Simulation summary

AM05 run on ordered RuCuZn1.5Cd0.5 (Fmmm), +2% biaxial strain in (001), no Poisson relaxation finished: electronic DOS in a window of about ±0.2 eV centered on the Fermi energy = 0.426 states/eV per atom, ΔE vs. the undeformed cell = 12.84 meV/atom, half-trace of the in-plane stress tensor (compression negative) = 7.126 GPa
WC run on Mg2Hf2Ti (I4/mmm) finished: electronic DOS in a window of about ±0.2 eV centered on the Fermi energy = 0.699 states/eV per atom
HSE run on ScTi4Cu (P4/mmm) finished: electronic DOS in a window of about ±0.2 eV centered on the Fermi energy = 0.412 states/eV per atom
r²SCAN run on W2RuPt (I4/mmm) finished: electronic DOS in a window of about ±0.2 eV centered on the Fermi energy = 0.421 states/eV per atom, average Fermi velocity = 7.186 10⁵ m/s, polarization-averaged intraband plasma energy = 6.500 eV, in-plane Drude plasma frequency = 6.785 eV, free-carrier plasma energy in the c direction = 5.889 eV, direction-averaged resistivity scaling figure of merit (ρ_0λ) = 9.393 10⁻¹⁶ Ω m²
HSEsol+SOC run on AuInS4 (C2/m) finished: electronic DOS in a window of about ±0.2 eV centered on the Fermi energy = 0.191 states/eV per atom
r²SCAN run on ScNi2B2 (C2/c), keeping the YNi2B2 lattice finished: electronic DOS in a window of about ±0.2 eV centered on the Fermi energy = 0.471 states/eV per atom
GGA-PBEsol run on Y2ZnGa3 (P3m1) finished: electronic DOS in a window of about ±0.2 eV centered on the Fermi energy = 0.488 states/eV per atom, G_VRH = 54.66 GPa, E_VRH = 134.0 GPa, C11 = 170.2 GPa, C12 = 39.03 GPa, C13 = 61.07 GPa
r2SCAN+SOC run on BaAgZn2Ga (Imm2), at 1 GPa finished: electronic DOS in a window of about ±0.2 eV centered on the Fermi energy = 0.421 states/eV per atom
HSE run on HfW2MoSi4 (Pm) finished: electronic DOS in a window of about ±0.2 eV centered on the Fermi energy = 0.305 states/eV per atom
r²SCAN run on Hf3Ru2Fe (P4/mmm) finished: electronic DOS in a window of about ±0.2 eV centered on the Fermi energy = 0.269 states/eV per atom, spin polarization near the Fermi level = 23.71 %, largest atomic spin magnetic moment = 1.096 Bohr magnetons
WC run on PdIn (Pm-3m), +1% biaxial strain in the (111) plane finished: electronic DOS in a window of about ±0.2 eV centered on the Fermi energy = 0.359 states/eV per atom, average Fermi velocity = 9.773 10⁵ m/s, ΔE vs. the undeformed cell = 1.580 meV/atom, half-trace of the in-plane stress tensor (compression negative) = 1.906 GPa
r²SCAN run on Co3Si (P6_3/mmc), under biaxial strain of +2% in the (10-10) plane finished: electronic DOS in a window of about ±0.2 eV centered on the Fermi energy = 0.946 states/eV per atom, ΔE vs. the undeformed cell = 13.12 meV/atom, half-trace of the in-plane stress tensor (compression negative) = 9.929 GPa
mTASK run on AgCu2I4 (P-42m), under biaxial strain of -1.2% in the (001) plane (remark: doubtful: the average over energy may be far from the value at the Fermi level itself, and can even change the other way) finished: electronic DOS in a window of about ±0.2 eV centered on the Fermi energy = 0.777 states/eV per atom
HSE run on Nb3IrPt2 (P4/mmm) finished: electronic DOS in a window of about ±0.2 eV centered on the Fermi energy = 0.544 states/eV per atom
GGA-PBEsol run on RhCu2In (P4/mmm), -1.2% [001] uniaxial strain finished: electronic DOS in a window of about ±0.2 eV centered on the Fermi energy = 0.264 states/eV per atom, average Fermi velocity = 6.351 10⁵ m/s, ΔE vs. the undeformed cell = 0.789 meV/atom, uniaxial stress σ (positive in tension) = -1.549 GPa
AM05 run on HfCo3B (Pm-3m) finished: electronic DOS in a window of about ±0.2 eV centered on the Fermi energy = 0.290 states/eV per atom
HSE run on TiTaRuAl (Pmmm) finished: electronic DOS in a window of about ±0.2 eV centered on the Fermi energy = 0.492 states/eV per atom, average Fermi velocity = 5.381 10⁵ m/s
HSEsol run on Nb3V2Cr (Cmmm), +3.6% biaxial strain in the (001) plane finished: electronic DOS in a window of about ±0.2 eV centered on the Fermi energy = 0.895 states/eV per atom, ΔE vs. the undeformed cell = 34.57 meV/atom, half-trace of the in-plane stress tensor (compression negative) = 10.61 GPa
r2SCAN+D3(BJ)+SOC run on BaCa4Cd (P4/mmm), under biaxial strain of -1.5% in the (001) plane finished: electronic DOS in a window of about ±0.2 eV centered on the Fermi energy = 1.147 states/eV per atom, half-trace of the in-plane stress tensor (compression negative) = -0.354 GPa
GGA-PBEsol run on Ti3Ru (Immm) finished: electronic DOS in a window of about ±0.2 eV centered on the Fermi energy = 1.099 states/eV per atom, average Fermi velocity = 2.734 10⁵ m/s, G_VRH = 77.91 GPa, E_VRH = 200.8 GPa, ν_H = 0.289, polycrystalline longitudinal sound velocity = 6.268 km s⁻¹
AM05 run on SrNiAlGe2 (I4mm) finished: electronic DOS in a window of about ±0.2 eV centered on the Fermi energy = 0.327 states/eV per atom
GGA-PBEsol run on LaYBi2 (R-3m), under biaxial strain of -1% in the (10-10) plane finished: electronic DOS in a window of about ±0.2 eV centered on the Fermi energy = 0.164 states/eV per atom, average Fermi velocity = 6.138 10⁵ m/s, ΔE vs. the undeformed cell = 1.754 meV/atom, half-trace of the in-plane stress tensor (compression negative) = -0.871 GPa
OFR2 run on Ga2AlNSb2 (I-4m2) finished: electronic DOS in a window of about ±0.2 eV centered on the Fermi energy = 0.361 states/eV per atom
GGA-PBEsol run on CaLaPtCu (Amm2) finished: electronic DOS in a window of about ±0.2 eV centered on the Fermi energy = 0.695 states/eV per atom, average Fermi velocity = 3.779 10⁵ m/s, G_VRH = 24.59 GPa, E_VRH = 65.31 GPa, ν_H = 0.328, polycrystalline longitudinal sound velocity = 3.519 km s⁻¹